{"formula": "reaction Al(CH3CH(CH2)CH3)2* → Al(CH3CH(CH2)CH3)* + CH3CH(CH2)CH3* on Al-terminated RuAl(100)", "xc": "harmonic transition-state theory on RPBE//rev-vdW-DF2", "log10 of the forward rate coefficient in s⁻¹ at 200 °C": 7.2, "log10 of the forward rate coefficient in s⁻¹ at 300 °C": 8.2, "log10 of the forward rate coefficient in s⁻¹ at 400 °C": 8.9, "log10(k_rev/s⁻¹) at 300 °C, per site at unit coverages": 8.4}
{"formula": "IrCl3 + B → IrCl2 + BCl reaction with all species adsorbed on Ir(111)", "xc": "harmonic transition-state theory on rev-vdW-DF2", "remark": "this method missed its lab check on barriers", "200 °C forward rate constant per site at unit coverages, log10(k/s⁻¹)": 6.5, "300 °C forward rate constant per site at unit coverages, log10(k/s⁻¹)": 7.6, "400 °C forward rate constant per site at unit coverages, log10(k/s⁻¹)": 8.4}
{"formula": "CH2CC* dissociation to CHCC* + H* at the (0001) surface of ruthenium", "xc": "harmonic transition-state theory on r²SCAN+rVV10//rev-vdW-DF2", "remark": "the same calculation in rev-vdW-DF2 missed its lab check on barriers", "log10 of the forward rate coefficient in s⁻¹ at 200 °C": 7.0, "log10 of the forward rate coefficient in s⁻¹ at 300 °C": 8.0, "log10 of the forward rate coefficient in s⁻¹ at 400 °C": 8.8, "log10(k_rev/s⁻¹) at 300 °C, per site at unit coverages": 6.3}
{"formula": "the reaction CH2CCCCH* + O* → CHCCCCH* + OH* on Mo(110)", "xc": "harmonic transition-state theory on RPBE//rev-vdW-DF2", "200 °C forward rate constant per site at unit coverages, log10(k/s⁻¹)": -3.2, "300 °C forward rate constant per site at unit coverages, log10(k/s⁻¹)": -0.4, "400 °C forward rate constant per site at unit coverages, log10(k/s⁻¹)": 1.5, "log10(k_rev/s⁻¹) at 300 °C, per site at unit coverages": 6.5}
{"formula": "the reaction CH3CO* → CH2CO* + H* on Rh(111)", "xc": "harmonic transition-state theory on rev-vdW-DF2", "remark": "this method missed its lab check on barriers", "log10 of the forward rate coefficient in s⁻¹ at 200 °C": 5.7, "log10 of the forward rate coefficient in s⁻¹ at 300 °C": 6.8, "log10 of the forward rate coefficient in s⁻¹ at 400 °C": 7.6, "log10(k_rev/s⁻¹) at 300 °C, per site at unit coverages": 7.9}
{"formula": "the reaction Al(C2H5)Cl* → AlCl* + C2H5* on Al/Rh-terminated RhAl(110)", "xc": "harmonic transition-state theory on optB88-vdW//rev-vdW-DF2", "remark": "the same calculation in rev-vdW-DF2 missed its lab check on barriers", "log10 of the forward rate coefficient in s⁻¹ at 200 °C": 6.7, "log10 of the forward rate coefficient in s⁻¹ at 300 °C": 7.6, "log10 of the forward rate coefficient in s⁻¹ at 400 °C": 8.3, "log10(k_rev/s⁻¹) at 300 °C, per site at unit coverages": 8.8}
{"formula": "surface reaction Ir(CH2CHCH2)2* + H* ⟶ Ir(CH2CHCH2)* + CH3CHCH2* on the Al/Ir-terminated IrAl(110) slab", "xc": "harmonic transition-state theory on RPBE//rev-vdW-DF2", "remark": "a bond is so stretched that an adsorbate may be little more than its pieces; the path may not begin at the reactant's pose", "200 °C forward rate constant per site at unit coverages, log10(k/s⁻¹)": 4.2, "300 °C forward rate constant per site at unit coverages, log10(k/s⁻¹)": 5.7, "400 °C forward rate constant per site at unit coverages, log10(k/s⁻¹)": 6.7}
{"formula": "CH3CH* dissociation to CH2CH* + H* at the (111) surface of nickel", "xc": "harmonic transition-state theory on rev-vdW-DF2", "remark": "this method missed its lab check on barriers", "log10 of the forward rate coefficient in s⁻¹ at 200 °C": 8.1, "log10 of the forward rate coefficient in s⁻¹ at 300 °C": 8.9, "log10 of the forward rate coefficient in s⁻¹ at 400 °C": 9.5, "log10(k_rev/s⁻¹) at 300 °C, per site at unit coverages": 7.9}
{"formula": "the reaction MoO(NH)Cl3* → MoONCl3* + H* on Mo/N-terminated β-Mo2N(001)", "xc": "harmonic transition-state theory on rev-vdW-DF2", "remark": "this method missed its lab check on barriers; a much lower path may exist", "log10 of the forward rate coefficient in s⁻¹ at 200 °C": -3.7, "log10 of the forward rate coefficient in s⁻¹ at 300 °C": -0.5, "log10 of the forward rate coefficient in s⁻¹ at 400 °C": 1.7, "log10(k_rev/s⁻¹) at 300 °C, per site at unit coverages": 3.0}
{"formula": "reaction of Ti(N(CH3)2)2Cl2* with Al(C2H5)2* to form Ti(N(CH3)2)2Cl* and Al(C2H5)2Cl* on Al-terminated Al3Ti(110)", "xc": "harmonic transition-state theory on RPBE//rev-vdW-DF2", "200 °C forward rate constant per site at unit coverages, log10(k/s⁻¹)": 4.5, "300 °C forward rate constant per site at unit coverages, log10(k/s⁻¹)": 5.9, "400 °C forward rate constant per site at unit coverages, log10(k/s⁻¹)": 6.8, "log10(k_rev/s⁻¹) at 300 °C, per site at unit coverages": 3.6}
{"formula": "the reaction SiBrCH3* → SiCH3* + Br* on Si-terminated hexagonal MoSi2(10-11)", "xc": "harmonic transition-state theory on RPBE//rev-vdW-DF2", "remark": "the surface itself rearranges; no saddle, as the path falls straight to the products", "log10 of the forward rate coefficient in s⁻¹ at 200 °C": 9.3, "log10 of the forward rate coefficient in s⁻¹ at 300 °C": 9.8, "log10 of the forward rate coefficient in s⁻¹ at 400 °C": 10.1, "log10(k_rev/s⁻¹) at 300 °C, per site at unit coverages": 5.6}
{"formula": "the reaction cyclo[CH(SiI)CHCHCHCH]* → cyclo[CH(Si)CHCHCHCH]* + I* on Si-terminated TiSi(210) (axes b < c < a)", "xc": "harmonic transition-state theory on rev-vdW-DF2", "remark": "this method missed its lab check on barriers", "log10 of the forward rate coefficient in s⁻¹ at 200 °C": 4.8, "log10 of the forward rate coefficient in s⁻¹ at 300 °C": 6.0, "log10 of the forward rate coefficient in s⁻¹ at 400 °C": 6.8, "log10(k_rev/s⁻¹) at 300 °C, per site at unit coverages": 7.5}
{"formula": "the reaction H2* → 2 H* on Si-terminated CoSi2(111) precovered with 2.0 Co(Cp) per nm²", "case": "1.49 nm² cell", "xc": "harmonic transition-state theory on RPBE//rev-vdW-DF2", "log10 of the forward rate coefficient in s⁻¹ at 200 °C": 0.3, "log10 of the forward rate coefficient in s⁻¹ at 300 °C": 2.2, "log10 of the forward rate coefficient in s⁻¹ at 400 °C": 3.5, "log10(k_rev/s⁻¹) at 300 °C, per site at unit coverages": 1.7, "log10 of the reactive uptake coefficient at 300 °C, excluding site blocking by the layer": -11.5}
{"formula": "decomposition of adsorbed Al(N(CH3)2)2Cl to adsorbed Al(N(CH3)2)2 and an adsorbed Cl atom on the Al-terminated (001) surface of θ-CuAl2", "xc": "harmonic transition-state theory on optB88-vdW//rev-vdW-DF2", "remark": "the same calculation in rev-vdW-DF2 missed its lab check on barriers", "log10 of the forward rate coefficient in s⁻¹ at 200 °C": 5.5, "log10 of the forward rate coefficient in s⁻¹ at 300 °C": 7.0, "log10 of the forward rate coefficient in s⁻¹ at 400 °C": 8.1, "log10(k_rev/s⁻¹) at 300 °C, per site at unit coverages": 9.6, "base-10 logarithm of the reactive sticking coefficient at 300 °C": 0.0}
{"formula": "reaction CH3C(CH2)CH2* → tmm* + H* on Si-terminated tetragonal WSi2(112)", "case": "tmm: trimethylenemethane", "xc": "harmonic transition-state theory on optB88-vdW//rev-vdW-DF2", "remark": "the same calculation in rev-vdW-DF2 missed its lab check on barriers", "log10 of the forward rate coefficient in s⁻¹ at 200 °C": 4.0, "log10 of the forward rate coefficient in s⁻¹ at 300 °C": 5.6, "log10 of the forward rate coefficient in s⁻¹ at 400 °C": 6.7, "log10(k_rev/s⁻¹) at 300 °C, per site at unit coverages": 2.2}
{"formula": "the reaction NH3* → NH2* + H* on Si-terminated TaSi2(10-12)", "xc": "harmonic transition-state theory on rev-vdW-DF2", "remark": "this method missed its lab check on barriers", "log10 of the forward rate coefficient in s⁻¹ at 200 °C": 3.8, "log10 of the forward rate coefficient in s⁻¹ at 300 °C": 5.4, "log10 of the forward rate coefficient in s⁻¹ at 400 °C": 6.5, "log10(k_rev/s⁻¹) at 300 °C, per site at unit coverages": -1.3, "base-10 logarithm of the reactive sticking coefficient at 300 °C": -3.7}
{"formula": "scission of surface-bound Co(PF2)(PF3) into surface-bound Co(PF2) and PF3 on the Al/Co termination of CoAl(110)", "xc": "harmonic transition-state theory on optB88-vdW//rev-vdW-DF2", "remark": "the same calculation in rev-vdW-DF2 missed its lab check on barriers; the saddle has no imaginary mode on a rigid slab; an earlier saddle may be higher", "log10 of the forward rate coefficient in s⁻¹ at 200 °C": 10.5, "log10 of the forward rate coefficient in s⁻¹ at 300 °C": 10.8, "log10 of the forward rate coefficient in s⁻¹ at 400 °C": 11.1, "log10(k_rev/s⁻¹) at 300 °C, per site at unit coverages": 10.5}